Simulation summary

At the ωB97X-D3(BJ) level, gaseous InMePh⁻ (singlet, anion of: methyl(phenyl)indium) shows an E_ZPE of 3.359 eV. According to ωB97X-D3(BJ), gaseous GaMe2(O2CH)⁻ (doublet, rearranged, anion of: (formato)dimethylgallium) has an E_ZPE of 2.542 eV. According to ωB97X-D3(BJ), gaseous POCl2 (name: dichlorooxophosphorus) has an E_ZPE of 0.196 eV. According to ωB97X-D3(BJ), gaseous PtH (name: platinum monohydride) has an E_ZPE of 0.147 eV and a harmonic frequency of 2370 cm⁻¹. At the ωB97X-D3(BJ) level, gaseous NbF2Cl2 (name: dichlorodifluoroniobium) shows an E_ZPE of 0.183 eV, a lowest normal-mode frequency (harmonic) of 70 cm⁻¹ and a highest harmonic vibrational frequency of 718 cm⁻¹. According to ωB97X-D3(BJ), gaseous MoCp(NO)⁺ (doublet, cation of: (cyclopentadienyl)(nitrosyl)molybdenum) has an E_ZPE of 2.545 eV. At the ωB97X-D3(BJ) level, gaseous PH2Cl (name: chlorophosphine) shows an E_ZPE of 0.515 eV. According to ωB97X-D3(BJ), gaseous NbOCl (name: chlorooxoniobium) has an E_ZPE of 0.099 eV. According to ωB97X-D3(BJ), gaseous Ru(CO)3(PMe3)⁻ (doublet, anion of: tricarbonyl(trimethylphosphine)ruthenium) has an E_ZPE of 3.786 eV. At the ωB97X-D3(BJ) level, gaseous Si(NEtMe)(OMe)2⁻ (singlet, anion of: (ethylmethylamido)dimethoxosilicon) shows an E_ZPE of 5.292 eV. At the ωB97X-D3(BJ) level, gaseous GaF3(PMe3) (name: trifluoro(trimethylphosphine)gallium) shows an E_ZPE of 3.314 eV. At the ωB97X-D3(BJ) level, gaseous IrCp(CO)(NMe3)⁺ (doublet, cation of: carbonyl(cyclopentadienyl)(trimethylamine)iridium) shows an E_ZPE of 5.966 eV. At the ωB97X-D3(BJ) level, gaseous TiEtCl3⁻ (doublet, anion of: trichloro(ethyl)titanium) shows an E_ZPE of 1.820 eV. At the ωB97X-D3(BJ) level, gaseous SeH⁺ (triplet, cation of: selenium monohydride) shows an E_ZPE of 0.149 eV and a harmonic frequency of 2398 cm⁻¹. At the ωB97X-D3(BJ) level, gaseous Ga(NCO)3 (name: tris(isocyanato)gallium) shows an E_ZPE of 1.112 eV. According to ωB97X-D3(BJ), gaseous AlBr2⁺ (singlet, cation of: aluminium dibromide) has an E_ZPE of 0.074 eV.